Calculated properties

- Re (P63/mmc), F migration by the interstitial mechanism, at the highest saddle for diffusion along [001], F next to 3 Re: r2SCAN meta-GGA energy ħω of the lower of the two F modes transverse to the diffusion path (frozen lattice) 83 meV, higher vibrational energy ħω of F perpendicular to the migration path (host atoms fixed) 83 meV
- RuO₂ (#136), migration of the fluorine interstitial, F adjacent to 3 Ru and 4 O at the highest saddle of the three-dimensional diffusion path, with host O shifted out of lattice positions: r2SCAN meta-GGA (remark: run without spin, though r2SCAN would give the crystal moments) energy quantum of the softest of the three localised fluorine vibrations with the host held fixed 28 meV, F vibrational energy ħω (middle of three modes, frozen host lattice) 45 meV, highest of the three localised-mode energies of fluorine (frozen host) 66 meV